Computed values

crystal & space group & functional & result \\
\hline
Hg3SnH4 & P-1 & r2SCAN & nearest neighbours (H–H) 0.75 Å; nearest neighbours (Hg–H) 2.92 Å; nearest neighbours (Hg–Sn) 2.98 Å \\
K3AcPu2S6 & C2/m & r2SCAN+rVV10 & nearest neighbours (Pu–S) 2.83 Å; nearest neighbours (Ac–S) 2.97 Å; nearest neighbours (K–S) 3.15 Å \\
CsInBrCl & R3m & r2SCAN+rVV10 & nearest neighbours (In–Cl) 3.25 Å; nearest neighbours (In–Br) 3.28 Å; nearest neighbours (Cs–Cl) 3.41 Å \\
Mg2NiWO6 & P21/c & r2SCAN+U & nearest neighbours (W–O) 1.90 Å; nearest neighbours (Ni–O) 1.99 Å; nearest neighbours (Mg–O) 2.04 Å \\
PuBr2Cl5 & C2/m & r2SCAN+rVV10 & nearest neighbours (Br–Br) 2.32 Å; nearest neighbours (Pu–Cl) 2.46 Å \\
NaCuRhF6 & P4_2nm & r2SCAN & nearest neighbours (Cu–F) 1.95 Å; nearest neighbours (Rh–F) 1.96 Å; nearest neighbours (Na–F) 2.15 Å \\
FeCoGa & I4mm & r2SCAN & nearest neighbours (Fe–Co) 2.43 Å; nearest neighbours (Co–Ga) 2.53 Å \\
CsLi2(SH)3 & P2_1/m & r2SCAN & nearest neighbours (H–S) 1.34 Å; nearest neighbours (Li–S) 2.42 Å; nearest neighbours (Cs–S) 3.57 Å \\
Sr2InSn2 & C2/m & r2SCAN & nearest neighbours (In–Sn) 2.98 Å; nearest neighbours (Sn–Sn) 3.01 Å; nearest neighbours (Sr–Sn) 3.35 Å \\
YAgHgCd & F-43m & r2SCAN & nearest neighbours (Ag–Cd) 3.04 Å; nearest neighbours (Y–Ag) 3.04 Å; nearest neighbours (Y–Hg) 3.04 Å \\
La2Pt3Al4Si2 & Cmmm & r2SCAN & nearest neighbours (Pt–Si) 2.43 Å; nearest neighbours (Pt–Al) 2.54 Å; nearest neighbours (La–Si) 3.21 Å \\
NaCaTlSn & F-43m & r2SCAN & nearest neighbours (Ca–Tl) 3.30 Å; nearest neighbours (Na–Sn) 3.30 Å; nearest neighbours (Na–Tl) 3.30 Å \\
KAgCuCl5 & C2/c & r2SCAN+U+rVV10 & nearest neighbours (Cu–Cl) 2.22 Å; nearest neighbours (Ag–Cl) 2.44 Å; nearest neighbours (K–Cl) 3.17 Å \\
La2Co5Si4 & Fmmm & r2SCAN & nearest neighbours (Co–Si) 2.23 Å; nearest neighbours (La–Co) 3.19 Å \\
Ba2Zn4Al3Sn & P-4m2 & r2SCAN & nearest neighbours (Zn–Al) 2.64 Å; nearest neighbours (Zn–Sn) 2.78 Å; nearest neighbours (Ba–Zn) 3.47 Å \\
KLiCu2Se2 & P-3m1 & r2SCAN & nearest neighbours (Cu–Se) 2.40 Å; nearest neighbours (Li–Cu) 2.76 Å; nearest neighbours (K–Se) 3.34 Å \\